According to WC, LaPPd (P6_3/mmc) has a formation energy from the elements of -1.34 eV per atom.

At the RPA@r2SCAN level, Ba2O6PbZr (Fm-3m) shows a formation energy from the elements of -2.77 eV per atom.

According to LAK, AgAu6CuSc4 (I4mm) (remark: doubtful: it includes the strain energy of another functional's geometry) has a formation energy from the elements of -0.64 eV per atom.

According to MACE-MPA-0 (machine-learned potential), PSTi (P4/nmm) has a formation energy from the elements of -0.98 eV per atom.

At the OFR2 level, Pb2PtRhTi2 (P-6m2) shows a formation energy from the elements of -0.28 eV per atom.

At the MACE-MPA-0 (machine-learned potential) level, GePtSiTi (Pmn2_1) shows a formation energy from the elements of -0.56 eV per atom.

At the PBEsol level, Sc4PdAg3 (P4/mmm) shows a formation energy from the elements of -0.45 eV per atom.

At the OFR2 level, HfN2Nb (Pmmn) (remark: doubtful: it includes the strain energy of another functional's geometry) shows a formation energy from the elements of -1.62 eV per atom.

At the HSE06 level, AlInO8W2 (Cm) shows a formation energy from the elements of -2.16 eV per atom.

At the r2SCAN+SOC level, C15 NaPt2 (Fd-3m) shows a formation energy from the elements of -0.40 eV per atom.

At the rev-vdW-DF2 level, BaFSi (R-3m) (remark: doubtful: it includes the strain energy of another functional's geometry) shows a formation energy from the elements of -2.11 eV per atom.

According to PBEsol, B4PtV3 (Pmmm) has a formation energy from the elements of -0.74 eV per atom.

At the HSE06 level, C4V3Zr (Pmm2) shows a formation energy from the elements of -0.07 eV per atom.

According to PET-OMat-S (machine-learned potential), Rh2AuGe (P4/mmm) has a formation energy from the elements of -0.11 eV per atom.

According to HSE06, BeZnGeSiAs4 (I-4) has a formation energy from the elements of -0.26 eV per atom.

According to SevenNet-0 (machine-learned potential), CNNbTa (P-6m2) has a formation energy from the elements of -0.58 eV per atom.

At the MACE-MPA-0 (machine-learned potential) level, AsGaInP (P3m1) shows a formation energy from the elements of -0.28 eV per atom.

According to PBEsol, GaLaSe2 (Pmn2_1) has a formation energy from the elements of -1.39 eV per atom.

According to SCAN+rVV10, AlCa2O6Ta (Fm-3m) has a formation energy from the elements of -3.42 eV per atom.

According to r2SCAN, PSc2Se (R3m) has a formation energy from the elements of -1.80 eV per atom.

According to PET-OMAD-S (machine-learned potential), AgCu (R-3m) has a formation energy from the elements of 0.12 eV per atom.

According to PBEsol, InLa3O (P4/mmm) has a formation energy from the elements of -1.36 eV per atom.

According to r2SCAN, Ag3Sb11 (Cm) has a formation energy from the elements of 0.09 eV per atom.

According to AM05, AlIn5NP5 (Cm) (remark: doubtful: it includes the strain energy of another functional's geometry) has a formation energy from the elements of -0.18 eV per atom.